We ran optB88-vdW//rev-vdW-DF2 on RhH(PF3)3/Rh(111) (remark: the same calculation in rev-vdW-DF2 missed its lab check) and found that its formation energy (reference phases: Rh(s), HF(g), PH3(g), H2(g)) is -8.41 eV.
We ran transition-state theory on ωB97M-V//PBE0-D3(BJ) on the gas-phase reaction GaH2(OtBu) → GaH2(OH) + Me2C=CH2 (remark: not checked against measurements) and found that its log10 of the high-pressure-limit unimolecular rate constant k∞ in s⁻¹ at 200 °C is -13.7, its log10 of the high-pressure-limit unimolecular rate constant k∞ in s⁻¹ at 300 °C is -8.9 and its log10 of the high-pressure-limit unimolecular rate constant k∞ in s⁻¹ at 400 °C is -5.5.
When an H atom (neighbours Zn at 1.72 Å (which has 3 O); nearest O at 2.41 and 2.43 Å) with the most spin in its sphere at an O vacancy holding two H (charge +1; as two H on metals; the missing O was bonded to 2 Ga and 1 Zn; nearest metals Ga at 1.7 Å, Zn at 1.8 Å, Ga at 2.9 Å, Zn at 3.5 Å and Zn at 3.5 Å) in amorphous gallium zinc oxide with an atomic Ga:Zn ratio of 1:5 is calculated with LAK on r²SCAN geometries (remark: a learned potential made the glass; this form is never the stable one in HSE06), the l = 0 component of the spin population in the atom's PAW augmentation sphere is 0.213 electrons.
We ran r²SCAN with HSE06 band edges + a polaron self-interaction correction on H_O in tetragonal PbTiO3 in P4mm, No. 99 (Wyckoff 1b site, 1-fold coordinated by Ti, mean neighbour distance 1.76 Å) (remark: the host's gap is unsure; this method missed its lab check) and found that its (1+/0) thermodynamic transition level above the valence band edge is 2.60 eV and its donor ionization energy (1+/0) is 0.46 eV.